DFT results

crystal, case, theory, remark, result
isolated neutral Kr–Sr atom pair, "lowest-energy state found, with respect to the isolated atoms", scalar-relativistic r2SCAN, not checked against measurements, potential energy of interaction with the atoms 1.3 Å apart 69.10 eV; potential energy of interaction with the atoms 1.4 Å apart 49.68 eV; potential energy of interaction with the atoms 1.5 Å apart 35.62 eV; potential energy of interaction with the atoms 1.6 Å apart 25.66 eV; potential energy of interaction with the atoms 1.8 Å apart 13.37 eV; potential energy of interaction with the atoms 2 Å apart 6.926 eV
isolated neutral Sc–Ru atom pair, "lowest-energy state found, with respect to the isolated atoms", scalar-relativistic ωB97M-V, not checked against measurements, potential energy of interaction with the atoms 1.2 Å apart 34.15 eV; potential energy of interaction with the atoms 1.3 Å apart 18.19 eV; potential energy of interaction with the atoms 1.4 Å apart 8.429 eV; potential energy of interaction with the atoms 1.5 Å apart 2.720 eV; potential energy of interaction with the atoms 1.6 Å apart -0.399 eV; potential energy of interaction with the atoms 1.8 Å apart -2.547 eV
isolated neutral Co–Te atom pair, "lowest-energy state found, with respect to the isolated atoms", scalar-relativistic CCSD(T), not checked against measurements, potential energy of interaction with the atoms 0.3 Å apart 8729.5 eV; potential energy of interaction with the atoms 0.9 Å apart 255.8 eV; potential energy of interaction with the atoms 1 Å apart 160.7 eV; potential energy of interaction with the atoms 1.1 Å apart 99.93 eV; potential energy of interaction with the atoms 1.2 Å apart 63.11 eV; potential energy of interaction with the atoms 1.3 Å apart 40.47 eV
isolated neutral Ca–Nb atom pair, "lowest-energy state found, with respect to the isolated atoms", scalar-relativistic r2SCAN, not checked against measurements, potential energy of interaction with the atoms 2 Å apart 0.922 eV; potential energy of interaction with the atoms 2.2 Å apart -0.331 eV; potential energy of interaction with the atoms 2.4 Å apart -0.982 eV
isolated neutral Ru–Os atom pair, "lowest-energy state found, with respect to the isolated atoms", scalar-relativistic ωB97M-V, "not checked against measurements; lacks spin-orbit coupling, which matters here", potential energy of interaction with the atoms 1.8 Å apart -0.521 eV; potential energy of interaction with the atoms 2 Å apart -1.671 eV
isolated neutral Tc–Hf atom pair, "lowest-energy state found, with respect to the isolated atoms", scalar-relativistic CCSD(T), "not checked against measurements; lacks spin-orbit coupling, which matters here; less sure, as one determinant describes the pair poorly", potential energy of interaction with the atoms 1.4 Å apart 22.33 eV; potential energy of interaction with the atoms 1.5 Å apart 10.77 eV; potential energy of interaction with the atoms 1.6 Å apart 3.944 eV; potential energy of interaction with the atoms 1.8 Å apart -1.941 eV; potential energy of interaction with the atoms 2 Å apart -3.263 eV
isolated neutral Li–V atom pair, "lowest-energy state found, with respect to the isolated atoms", scalar-relativistic ωB97M-V, not checked against measurements, potential energy of interaction with the atoms 2.2 Å apart -0.903 eV
isolated neutral Pt–Hg atom pair, "lowest-energy state found, with respect to the isolated atoms", scalar-relativistic CCSD(T), "not checked against measurements; lacks spin-orbit coupling, which matters here", potential energy of interaction with the atoms 2 Å apart 2.807 eV; potential energy of interaction with the atoms 2.2 Å apart 0.120 eV; potential energy of interaction with the atoms 2.4 Å apart -0.657 eV
isolated neutral Co–Sn atom pair, "lowest-energy state found, with respect to the isolated atoms", scalar-relativistic r2SCAN, not checked against measurements, potential energy of interaction with the atoms 0.7 Å apart 627.6 eV; potential energy of interaction with the atoms 0.8 Å apart 383.3 eV; potential energy of interaction with the atoms 0.9 Å apart 243.1 eV
isolated neutral K–Kr atom pair, "lowest-energy state found, with respect to the isolated atoms", scalar-relativistic CCSD(T), not checked against measurements, potential energy of interaction with the atoms 0.9 Å apart 207.7 eV; potential energy of interaction with the atoms 1 Å apart 141.2 eV; potential energy of interaction with the atoms 1.1 Å apart 97.82 eV; potential energy of interaction with the atoms 1.2 Å apart 69.98 eV; potential energy of interaction with the atoms 1.3 Å apart 51.00 eV; potential energy of interaction with the atoms 1.4 Å apart 37.97 eV
isolated neutral Zn–Kr atom pair, "lowest-energy state found, with respect to the isolated atoms", scalar-relativistic CCSD(T), not checked against measurements, potential energy of interaction with the atoms 1.4 Å apart 24.07 eV; potential energy of interaction with the atoms 1.5 Å apart 16.64 eV; potential energy of interaction with the atoms 1.6 Å apart 11.66 eV; potential energy of interaction with the atoms 1.8 Å apart 6.002 eV; potential energy of interaction with the atoms 2 Å apart 3.302 eV; potential energy of interaction with the atoms 2.2 Å apart 1.910 eV
an isolated pair of neutral Re and Au atoms, "lowest electronic state found, relative to the separate atoms", scalar-relativistic ωB97M-V, "not checked against measurements; lacks spin-orbit coupling, which matters here", potential energy of interaction with the atoms 1.8 Å apart 8.072 eV; potential energy of interaction with the atoms 2 Å apart 2.198 eV; potential energy of interaction with the atoms 2.2 Å apart -0.219 eV; potential energy of interaction with the atoms 2.4 Å apart -1.146 eV
isolated neutral Be–K atom pair, "lowest-energy state found, with respect to the isolated atoms", scalar-relativistic LDA, not checked against measurements, potential energy of interaction with the atoms 1.3 Å apart 9.662 eV; potential energy of interaction with the atoms 1.4 Å apart 7.211 eV; potential energy of interaction with the atoms 1.5 Å apart 5.569 eV; potential energy of interaction with the atoms 1.6 Å apart 4.395 eV; potential energy of interaction with the atoms 1.8 Å apart 2.761 eV; potential energy of interaction with the atoms 2 Å apart 1.653 eV
an isolated pair of neutral Cr and Ba atoms, "lowest electronic state found, relative to the separate atoms", scalar-relativistic Hartree-Fock, not checked against measurements, potential energy of interaction with the atoms 0.3 Å apart 8330.6 eV; potential energy of interaction with the atoms 0.35 Å apart 5637.9 eV; potential energy of interaction with the atoms 0.4 Å apart 3976.9 eV; potential energy of interaction with the atoms 0.45 Å apart 2859.3 eV; potential energy of interaction with the atoms 0.5 Å apart 2054.9 eV; potential energy of interaction with the atoms 0.6 Å apart 1111.8 eV
isolated neutral Ti–Cs atom pair, "lowest-energy state found, with respect to the isolated atoms", scalar-relativistic CCSD(T), not checked against measurements, potential energy of interaction with the atoms 0.9 Å apart 277.7 eV; potential energy of interaction with the atoms 1 Å apart 187.1 eV; potential energy of interaction with the atoms 1.1 Å apart 125.0 eV; potential energy of interaction with the atoms 1.2 Å apart 85.13 eV; potential energy of interaction with the atoms 1.3 Å apart 58.72 eV; potential energy of interaction with the atoms 1.4 Å apart 41.15 eV
an isolated pair of neutral He and Ni atoms, "lowest electronic state found, relative to the separate atoms", scalar-relativistic Hartree-Fock, not checked against measurements, potential energy of interaction with the atoms 0.25 Å apart 764.8 eV; potential energy of interaction with the atoms 0.3 Å apart 492.4 eV; potential energy of interaction with the atoms 0.35 Å apart 329.2 eV; potential energy of interaction with the atoms 0.4 Å apart 228.0 eV; potential energy of interaction with the atoms 0.45 Å apart 163.2 eV; potential energy of interaction with the atoms 0.5 Å apart 120.2 eV
isolated neutral Y–Cs atom pair, "lowest-energy state found, with respect to the isolated atoms", scalar-relativistic Hartree-Fock, not checked against measurements, potential energy of interaction with the atoms 1.4 Å apart 73.16 eV; potential energy of interaction with the atoms 1.5 Å apart 53.05 eV; potential energy of interaction with the atoms 1.6 Å apart 38.80 eV; potential energy of interaction with the atoms 1.8 Å apart 21.09 eV; potential energy of interaction with the atoms 2 Å apart 11.62 eV; potential energy of interaction with the atoms 2.2 Å apart 6.529 eV
isolated neutral Ca–Hg atom pair, "lowest-energy state found, with respect to the isolated atoms", scalar-relativistic Hartree-Fock, not checked against measurements, potential energy of interaction with the atoms 0.3 Å apart 9133.3 eV; potential energy of interaction with the atoms 0.35 Å apart 6146.3 eV; potential energy of interaction with the atoms 0.4 Å apart 4244.1 eV; potential energy of interaction with the atoms 0.45 Å apart 3004.7 eV; potential energy of interaction with the atoms 0.5 Å apart 2186.2 eV; potential energy of interaction with the atoms 0.6 Å apart 1238.4 eV
an isolated pair of neutral Se and Cs atoms, "lowest electronic state found, relative to the separate atoms", scalar-relativistic LDA, not checked against measurements, potential energy of interaction with the atoms 0.3 Å apart 10837.3 eV; potential energy of interaction with the atoms 0.35 Å apart 7377.0 eV; potential energy of interaction with the atoms 0.4 Å apart 5104.1 eV; potential energy of interaction with the atoms 0.45 Å apart 3600.6 eV; potential energy of interaction with the atoms 0.5 Å apart 2632.9 eV; potential energy of interaction with the atoms 0.6 Å apart 1512.0 eV
isolated neutral Ni–Bi atom pair, "lowest-energy state found, with respect to the isolated atoms", scalar-relativistic MP2, "not checked against measurements; lacks spin-orbit coupling, which matters here; less sure, as one determinant describes the pair poorly", potential energy of interaction with the atoms 2 Å apart -0.232 eV
isolated neutral C–Sb atom pair, "lowest-energy state found, with respect to the isolated atoms", scalar-relativistic CCSD(T), not checked against measurements, potential energy of interaction with the atoms 1.8 Å apart -3.089 eV
isolated neutral V–Bi atom pair, "lowest-energy state found, with respect to the isolated atoms", scalar-relativistic CCSD(T), "not checked against measurements; lacks spin-orbit coupling, which matters here; less sure, as one determinant describes the pair poorly", potential energy of interaction with the atoms 1.4 Å apart 39.95 eV; potential energy of interaction with the atoms 2.4 Å apart -1.201 eV
isolated neutral Nb–La atom pair, "lowest-energy state found, with respect to the isolated atoms", scalar-relativistic ωB97M-V, not checked against measurements, potential energy of interaction with the atoms 0.8 Å apart 633.2 eV; potential energy of interaction with the atoms 0.9 Å apart 401.1 eV; potential energy of interaction with the atoms 1 Å apart 260.5 eV; potential energy of interaction with the atoms 1.1 Å apart 168.5 eV; potential energy of interaction with the atoms 1.2 Å apart 109.9 eV; potential energy of interaction with the atoms 1.3 Å apart 71.03 eV
isolated neutral Ne–I atom pair, "lowest-energy state found, with respect to the isolated atoms", scalar-relativistic LDA, not checked against measurements, potential energy of interaction with the atoms 1.8 Å apart 3.628 eV; potential energy of interaction with the atoms 2 Å apart 1.650 eV; potential energy of interaction with the atoms 2.2 Å apart 0.690 eV; potential energy of interaction with the atoms 2.4 Å apart 0.246 eV; potential energy of interaction with the atoms 2.6 Å apart 0.053 eV; potential energy of interaction with the atoms 2.8 Å apart -0.021 eV